Computed values

r²SCAN run on Cs2EuF5 (C2/m) finished: Cs 5p orbital occupancy per atom = 5.9, occupied Cs 5p band center relative to the valence band maximum = -6.10 eV, Eu 5d orbital occupancy per atom = 1.0, occupied Eu 5d band center relative to the valence band maximum = -3.24 eV, Eu 4f orbital occupancy per atom = 6.1, occupied Eu 4f band center relative to the valence band maximum = -0.65 eV
r²SCAN run on TaNb2Mo intermetallic (F-43m, no. 216) finished: Ta 5d orbital occupancy per atom = 3.9, occupied Ta 5d band centre relative to EF = -1.80 eV, Nb 4d orbital occupancy per atom = 4.3, occupied Nb 4d band centre relative to EF = -1.79 eV, Mo 4d orbital occupancy per atom = 5.3, occupied Mo 4d band centre relative to EF = -1.89 eV
r2SCAN+rVV10 run on yttrium cobalt boride (YCoB) (P4/nmm, no. 129) finished: Y 4d orbital occupancy per atom = 2.0, occupied Y 4d band centre relative to EF = -1.94 eV, Co 3d orbital occupancy per atom = 7.8, occupied Co 3d band centre relative to EF = -2.31 eV, B 2p orbital occupancy per atom = 2.6, occupied B 2p band centre relative to EF = -3.32 eV
r2SCAN+rVV10 run on rubidium thallium bromide (RbTl3Br6) (P21/c, no. 14) finished: Rb 4p orbital occupancy per atom = 6.0, occupied Rb 4p band center relative to the valence band maximum = -9.54 eV, Tl 6s orbital occupancy per atom = 1.7, occupied Tl 6s band center relative to the valence band maximum = -3.83 eV, Tl 6p orbital occupancy per atom = 1.0, Br 4p orbital occupancy per atom = 5.4
r²SCAN run on N3OY4 (Pm-3m, no. 221) finished: Y 4d orbital occupancy per atom = 1.5, occupied Y 4d band centre relative to EF = -3.78 eV, O 2p orbital occupancy per atom = 4.9, occupied O 2p band centre relative to EF = -6.24 eV, N 2p orbital occupancy per atom = 4.2, occupied N 2p band centre relative to EF = -3.63 eV
r2SCAN+rVV10 run on cesium protactinium iodide (Cs2PaI6) (Fm-3m, no. 225) finished: Cs 5p orbital occupancy per atom = 6.0, occupied Cs 5p band center relative to the valence band maximum = -8.94 eV, Pa 6d orbital occupancy per atom = 2.5, Pa 5f orbital occupancy per atom = 1.9, occupied Pa 5f band center relative to the valence band maximum = -0.97 eV, I 5p orbital occupancy per atom = 5.3
r2SCAN+rVV10 run on barium strontium iodide (BaSr3I8) (R-3m, no. 166) finished: Ba 5p orbital occupancy per atom = 6.0, occupied Ba 5p band center relative to the valence band maximum = -12.12 eV, I 5p orbital occupancy per atom = 5.7, occupied I 5p band center relative to the valence band maximum = -1.17 eV
r2SCAN+rVV10 run on CeCu2Se3 (P21/m) finished: Ce 5d orbital occupancy per atom = 2.3, Ce 4f orbital occupancy per atom = 1.1, occupied Ce 4f band center relative to the valence band maximum = -1.22 eV, Cu 3d orbital occupancy per atom = 9.7, occupied Cu 3d band center relative to the valence band maximum = -2.54 eV, Se 4p orbital occupancy per atom = 4.6